According to DFT (r2SCAN), orthorhombic CaPtAg [Imma] has a small-sphere absorption in water over the 400–700 nm range of 21 μm²/μm³ and a small-sphere absorption in water over the 700–1350 nm range of 5.4 μm²/μm³.

At the DFT (r2SCAN) level, orthorhombic Sc4Ga3Sn [Pmm2] shows a small-sphere absorption in water over the 400–700 nm range of 18 μm²/μm³ and a small-sphere absorption in water over the 700–1350 nm range of 7.4 μm²/μm³.

According to DFT (r2SCAN), tetragonal Nb4VNi4P4 [I4/m] has a small-sphere absorption in water over the 400–700 nm range of 12 μm²/μm³ and a small-sphere absorption in water over the 700–1350 nm range of 4.4 μm²/μm³.

At the DFT (r2SCAN) level, orthorhombic Ba2Ga5Ge3 [Ibam] shows a small-sphere absorption in water over the 400–700 nm range of 11 μm²/μm³ and a small-sphere absorption in water over the 700–1350 nm range of 4.6 μm²/μm³.

At the DFT (r2SCAN) level, Y4ScMg [P4/mmm] shows a small-sphere absorption in water over the 400–700 nm range of 21 μm²/μm³ and a small-sphere absorption in water over the 700–1350 nm range of 6.9 μm²/μm³.

According to DFT (r2SCAN), orthorhombic ScZr2 [Cmcm] has a small-sphere absorption in water over the 400–700 nm range of 13 μm²/μm³ and a small-sphere absorption in water over the 700–1350 nm range of 4.3 μm²/μm³.

At the DFT (r2SCAN) level, orthorhombic BaCa2Au4 [Immm] shows a small-sphere absorption in water over the 400–700 nm range of 29 μm²/μm³ and a small-sphere absorption in water over the 700–1350 nm range of 8.9 μm²/μm³.

According to DFT (r2SCAN), orthorhombic Ac2Ir5B4 [Fmmm] has a small-sphere absorption in water over the 400–700 nm range of 13 μm²/μm³ and a small-sphere absorption in water over the 700–1350 nm range of 3.7 μm²/μm³.